Within RPBE + defect scattering theory, the rearranged defect that replaces one Si with C in PdSi (Pnma) (remark: not checked against measurements; less reliable, as a host atom has left its site) is found to have an isotropic average of the dilute-limit defect resistivity per at.% of 47.5 μΩ cm per at.%.
A complex of an Al vacancy defect and the O interstitial in tetragonal TaAl₃ (I4/mmm) (Al vacancy on the 4d site, D0_22 structure) was studied in LAK + defect scattering theory (remark: not checked against measurements; only the initial slope, as a whole at.% may add far less; spin-orbit coupling would change it), where its isotropic average of the dilute-limit defect resistivity per at.% equals 70.3 μΩ cm per at.%.
A single additional Co atom in cubic NiSi₂ (Fm3̄m) (Ni-site kick-out, with the displaced Ni kept in the cell) was studied in RPBE + defect scattering theory (remark: not checked against measurements; the real crystal may never be dilute in its defects; less reliable, as a host atom has left its site), where its Δρ_0/c in the dilute limit equals 10.8 μΩ cm per at.%.
Within RPBE + defect scattering theory, N at a vacancy of Ni near Ni on Al's site in trigonal Al₃Ni₂ (P3̄m1) (on one Al 2d site) (remark: not checked against measurements; another form has nearly the same energy) is found to have an isotropic average of the dilute-limit defect resistivity per at.% of 38.4 μΩ cm per at.%.
Within RPBE + defect scattering theory, interstitial F next to a vacancy of Zr in Al3Zr (I4/mmm) (D023 structure) (remark: not checked against measurements) is found to have an isotropic average of the dilute-limit defect resistivity per at.% of 62.1 μΩ cm per at.%.